First-principles data

With r²SCAN+rVV10, we obtain for BaAg2SiSe4 (I-42m) (face: (0 0 1)) a {001} Wulff area fraction of 23 %.